Simulation summary

compound	case	functional	remark	result
amorphous HfO2 with 6.7 OH per nm²	tetrakis(dimethylamido)hafnium adsorbed on a full inhibitor layer of dichlorodimethylsilane (bound by SiMe2Cl2 + H* → SiC2H6Cl* + HCl; 3.3 per nm²), 1.19 nm² cell	transition-state theory on r²SCAN+rVV10	not checked against measurements; one patch of a glass that a learned potential made; with estimated vibrations	Arrhenius activation energy for molecular desorption (250 °C) 0.63 eV; log10 of the prefactor of molecular desorption in s⁻¹ at 250 °C 19.1; common logarithm of k$_{des}$ in s⁻¹ for the molecularly adsorbed species leaving intact at 150 °C 11.6; common logarithm of k$_{des}$ in s⁻¹ for the molecularly adsorbed species leaving intact at 250 °C 13.0
native oxide of molybdenum, modeled as amorphous MoO$_{3}$ with 4.1 OH per nm²	tetrakis(dimethylamido)hafnium adsorbed on a full inhibitor layer of bis(dimethylamino)dimethylsilane (bound by SiMe2(NMe2)2 + H* → SiC4H12N* + C2H7N; 2.0 per nm²), 1.46 nm² supercell	transition-state theory on optB88-vdW//r²SCAN+rVV10	not checked against measurements; one patch of a glass that a learned potential made; with estimated vibrations	Arrhenius activation energy for molecular desorption (250 °C) 1.34 eV; common logarithm of k$_{des}$ in s⁻¹ for the molecularly adsorbed species leaving intact at 150 °C 4.5; common logarithm of k$_{des}$ in s⁻¹ for the molecularly adsorbed species leaving intact at 250 °C 7.6; common logarithm of k$_{des}$ in s⁻¹ for the molecularly adsorbed species leaving intact at 350 °C 9.6
bare (0001) face of ruthenium	bis(ethylcyclopentadienyl)ruthenium adsorbed on a full inhibitor layer of benzoic acid (bound by PhCOOH → C7H5O2* + ½ H2; 1.9 per nm²), less one molecule per cell,, 1.57 nm² supercell	transition-state theory on r²SCAN+rVV10	not checked against measurements; the inhibitors move aside, over an unknown barrier; with estimated vibrations	Arrhenius activation energy for molecular desorption (250 °C) 2.78 eV; log10 of the prefactor of molecular desorption in s⁻¹ at 250 °C 18.5; common logarithm of k$_{des}$ in s⁻¹ for the molecularly adsorbed species leaving intact at 150 °C -14.7; common logarithm of k$_{des}$ in s⁻¹ for the molecularly adsorbed species leaving intact at 250 °C -8.3; common logarithm of k$_{des}$ in s⁻¹ for the molecularly adsorbed species leaving intact at 350 °C -4.0
clean (100) surface of TiN	WCl5 adsorbed on a full inhibitor layer of bis(dimethylamino)dimethylsilane (bound by SiMe2(NMe2)2 → SiC4H12N* + C2H6N*; 1.1 per nm²), 1.78 nm² supercell	transition-state theory on rev-vdW-DF2//r²SCAN+rVV10	not checked against measurements; its electronic state is in doubt; with estimated vibrations	Arrhenius activation energy for molecular desorption (400 °C) 2.46 eV; common logarithm of k$_{des}$ in s⁻¹ for the molecularly adsorbed species leaving intact at 250 °C -5.0; common logarithm of k$_{des}$ in s⁻¹ for the molecularly adsorbed species leaving intact at 400 °C 0.3; common logarithm of k$_{des}$ in s⁻¹ for the molecularly adsorbed species leaving intact at 550 °C 3.6
amorphous SiO2 with 4.1 OH per nm²	dicarbonyl(cyclopentadienyl)cobalt adsorbed on a full inhibitor layer of bis(dimethylamino)dimethylsilane (bound by SiMe2(NMe2)2 + H* → SiC4H12N* + C2H7N; 2.1 per nm²), less one molecule per cell,, 1.45 nm² cell	transition-state theory on HSE06-D3(BJ)//r²SCAN+rVV10	not checked against measurements; one patch of a glass that a learned potential made; the reference layer relaxed to a lower form; the slab has a lower form; with estimated vibrations	Arrhenius activation energy for molecular desorption (250 °C) 0.58 eV; common logarithm of k$_{des}$ in s⁻¹ for the molecularly adsorbed species leaving intact at 150 °C 10.3; common logarithm of k$_{des}$ in s⁻¹ for the molecularly adsorbed species leaving intact at 250 °C 11.6; common logarithm of k$_{des}$ in s⁻¹ for the molecularly adsorbed species leaving intact at 350 °C 12.5
bare W(110)	MoCl5 adsorbed on a full inhibitor layer of benzoic acid (bound by PhCOOH → C7H5O2* + ½ H2; 2.0 per nm²), less one molecule per cell,, 1.48 nm² cell	transition-state theory on r²SCAN+rVV10	not checked against measurements; with estimated vibrations	Arrhenius activation energy for molecular desorption (400 °C) 6.79 eV; log10 of the prefactor of molecular desorption in s⁻¹ at 400 °C 18.7; common logarithm of k$_{des}$ in s⁻¹ for the molecularly adsorbed species leaving intact at 250 °C -46.8; common logarithm of k$_{des}$ in s⁻¹ for the molecularly adsorbed species leaving intact at 400 °C -32.2; common logarithm of k$_{des}$ in s⁻¹ for the molecularly adsorbed species leaving intact at 550 °C -22.9
bare (111) face of copper	bis(acetylacetonato)dioxomolybdenum adsorbed, 1.48 nm² supercell	transition-state theory on r²SCAN+rVV10	-	Arrhenius activation energy for molecular desorption (250 °C) 2.14 eV; log10 of the prefactor of molecular desorption in s⁻¹ at 250 °C 19.2; common logarithm of k$_{des}$ in s⁻¹ for the molecularly adsorbed species leaving intact at 150 °C -6.3; common logarithm of k$_{des}$ in s⁻¹ for the molecularly adsorbed species leaving intact at 250 °C -1.4; common logarithm of k$_{des}$ in s⁻¹ for the molecularly adsorbed species leaving intact at 350 °C 1.9; common logarithm of k$_{des}$ in s⁻¹ for the molecularly adsorbed species leaving intact at 450 °C 4.2
Si(110), with one H on each top Si atom	bis(cyclopentadienyl)ruthenium adsorbed, 1.25 nm² cell	transition-state theory on HSE06-D3(BJ)//r²SCAN+rVV10	not checked against measurements	Arrhenius activation energy for molecular desorption (250 °C) 0.42 eV; common logarithm of k$_{des}$ in s⁻¹ for the molecularly adsorbed species leaving intact at 150 °C 11.1; common logarithm of k$_{des}$ in s⁻¹ for the molecularly adsorbed species leaving intact at 250 °C 12.0; common logarithm of k$_{des}$ in s⁻¹ for the molecularly adsorbed species leaving intact at 350 °C 12.7; common logarithm of k$_{des}$ in s⁻¹ for the molecularly adsorbed species leaving intact at 450 °C 13.1
a-Al$_{2}$O$_{3}$ (F coverage: 7.2 nm⁻²)	(1-ethyl-1,4-cyclohexadiene)(ethylbenzene)ruthenium adsorbed, 1.11 nm² supercell	transition-state theory on ωB97M-V//r²SCAN+rVV10	not checked against measurements; one patch of a glass that a learned potential made; the slab has a lower form	Arrhenius activation energy for molecular desorption (250 °C) 1.41 eV; common logarithm of k$_{des}$ in s⁻¹ for the molecularly adsorbed species leaving intact at 150 °C 2.1; common logarithm of k$_{des}$ in s⁻¹ for the molecularly adsorbed species leaving intact at 250 °C 5.4; common logarithm of k$_{des}$ in s⁻¹ for the molecularly adsorbed species leaving intact at 350 °C 7.5; common logarithm of k$_{des}$ in s⁻¹ for the molecularly adsorbed species leaving intact at 450 °C 9.1